compound, symmetry, case, theory, remark, result
the gas-phase dissociative ionization e⁻ + HfOI2 → HfOI⁺ + I + 2 e⁻, -, -, r2SCAN-D4//ωB97X-D3(BJ), not checked against measurements, thermochemical threshold at 0 K 11.08 eV
otherwise H-covered Si(001)-2×1, -, "reaction NH3(g) → NH2* + H* (dissociative adsorption) at the two atoms of one dimer (bare Si and bare Si), 2.36 nm² cell", HSE06-D3(BJ)//r2SCAN+rVV10 with a CCSD(T) cluster correction, not checked against measurements, "adsorption energy prior to reaction, negative for binding -1.35 eV; product energy referenced to the separated reactants -2.39 eV"
non-crystalline InGaZnO₄ formed by cooling at 3 kelvin per picosecond, -, "24 Zn atoms, no defects, quench #1", r2SCAN, not checked against measurements; a learned potential made the glass, "average initial-state Zn 1s binding energy shift of the 18 atoms coordinated by 4 O, relative to the average over all Zn atoms 0.05 eV; average initial-state Zn 1s binding energy shift of the 6 atoms coordinated by 5 O, relative to the average over all Zn atoms -0.16 eV"
two-atom system of uncharged As and Rb in free space, -, "most stable electronic state found, E = 0 for the dissociated atoms", scalar-relativistic ωB97M-V, not checked against measurements, interaction potential at an internuclear distance of 0.7 Å 613.3 eV; interaction potential at an internuclear distance of 0.8 Å 368.2 eV; interaction potential at an internuclear distance of 0.9 Å 234.7 eV; interaction potential at an internuclear distance of 1 Å 155.2 eV; interaction potential at an internuclear distance of 1.1 Å 104.3 eV; interaction potential at an internuclear distance of 1.2 Å 70.35 eV
monoclinic HfO2, P21/c, "interstitial H next to interstitial O, charge -1", r2SCAN, -, "Q_O (Bader, single atom at r = 4.5 Å from the defect centre) -1.27 e"
"e + WOF → F + WO+ + 2e (dissociative ionization, gas phase)", -, -, r2SCAN-D4//ωB97X-D3(BJ), not checked against measurements, thermochemical threshold at 0 K 13.91 eV
non-crystalline In₂O₃, -, "O atom (bonded to 4 In; 3.80 Å from the defect) at interstitial H (charge +1; as a hydroxyl; nearest metals In at 2.6 Å, In at 2.8 Å, In at 2.9 Å, In at 3.2 Å and In at 3.3 Å)", LAK on r2SCAN geometries, such values missed their lab check; a learned potential made the glass, nuclear quadrupole coupling constant C_Q of ¹⁷O -3.14 MHz
a-Si₃N₄ with an areal density of 4.3 per nm² for NH₂ and 4.3 per nm² for NH, -, "reaction N-H* + Hf(NMe2)4 → N-Hf(NMe2)3* + HNMe2 (Hf(NMe2)4 = tetrakis(dimethylamido)hafnium) at a full inhibitor layer of butanal (bound by butanal → C4H8O*; 0.9 per nm²), 1.16 nm² supercell", r2SCAN+rVV10, one patch of a glass that a learned potential made; the slab has a lower form, net Bader charge of the reacting Hf atom at the TS 2.50 e
a-In–Ga–Zn–O with cation ratio In:Ga:Zn = 1:3:6, -, "O atom (neighbours Ga at 1.89 Å (which has 4 O), Ga at 1.91 Å (4 O), Zn at 2.06 Å (5 O), Zn at 2.11 Å (4 O)), no defects, quench #1", r2SCAN ΔSCF, not checked against measurements; a learned potential made the glass, O 1s binding energy relative to the average for oxygen in the defect-free film 0.56 eV
quartz (silica), P3₂21, "defect pair of a Mg substitutional on Si and a N substitutional on O (Mg(Si)–N(O)), charge -1, spin 1, about C1 symmetry, nucleus: Si with 3 O at 1.60 Å and 1 N at 1.76 Å, 1.76 Å from the atom with the most spin", PBEsol on HSE06 geometries, the isotropic part lacks core polarization, A_iso(²⁹Si) 33.0 MHz; anisotropic ²⁹Si hyperfine constant b (A∥ = a + 2b) -0.69 MHz
Te vacancy in freestanding monolayer 2H-MoTe₂, -, -, HSE06, the defect holds the carrier little better than the perfect sheet does; such values missed their lab check, charge-state transition level (-1/-2) referenced to the VBM 1.87 eV; charge-state transition level (-1/-2) under the CBM -0.30 eV; ε(-1/-2) vs. vacuum -3.34 eV
OH-terminated a-WO₃ (4.1 OH/nm²) as a model for tungsten native oxide, -, "bis(ethylcyclopentadienyl)ruthenium adsorbed on a full inhibitor layer of trimethoxy(propyl)silane (bound by Si(nPr)(OMe)3 + H* → SiC5H13O2* + CH4O; 2.0 per nm²), less one molecule per cell,, 1.46 nm² supercell", transition-state theory on r2SCAN+rVV10, not checked against measurements; one patch of a glass that a learned potential made; with estimated vibrations, "Arrhenius activation energy Ea,des for desorption of the intact molecule, T = 250 °C 0.92 eV; lg(A/s⁻¹) for desorption of the undissociated molecule, T = 250 °C 18.2; log10 of the first-order rate constant for molecular desorption in s⁻¹ at 150 °C 7.2; log10 of the first-order rate constant for molecular desorption in s⁻¹ at 250 °C 9.3; log10 of the first-order rate constant for molecular desorption in s⁻¹ at 350 °C 10.8"